DFT results

RuMoAs₂ in Pmn2₁ by DFT-r2SCAN → shear elastic modulus 70 GPa, Young's modulus 185 GPa
PbRbF₃ in Pmmn by DFT-r2SCAN → volume per atom 22.2 A^3/atom
SiO2 in Ama2 by an optimally tuned hybrid (PBE-based) → calculated smallest vertical gap minus fundamental gap at the optimally tuned hybrid level 0.00 eV, tuned short-range exact-exchange admixture 40.0 %, WF spread Ω for the orbital used to tune the hybrid 1.23 Å²
Sc3Co3Ge2Si in P-62m by DFT-r2SCAN → volume per atom 15.3 A^3/atom
CrRbF₃ in C2/c, transition: Curie by r2SCAN+U fit to orders, Monte Carlo → Curie temperature from energy mapping 76 K
MnSiF₆ in P312 by r2SCAN+U → highest magnetic moment on any atom 4.31 μB, magnetization 0.00 T, lowest energy among non-FM spin configurations, referenced to FM -0.6 meV per magnetic atom
Pb₃CaCl₈ in R3̄m by HSE06+D3 → volume per atom 29.1 A^3/atom
Pb2(C2O4)Cl2 in C2/m by r2SCAN+rVV10 → shear elastic modulus 22 GPa, Young's modulus 57 GPa
TiMo2H6 in Immm by DFT-r2SCAN → shear elastic modulus 87 GPa, Young's modulus 227 GPa
YLi₃O₃ in Pm3̄m by DFT-r2SCAN → magnetic moment per atom 0.00 Bohr magnetons per atom
CeCs₂I₄Cl₂ in I4/mmm by DFT-r2SCAN → volume per atom 44.4 A^3/atom
Fe₅Li₄Rb₁₀O₂₀ in Cmc2₁ by r2SCAN+U → calculated energy band gap 0.69 eV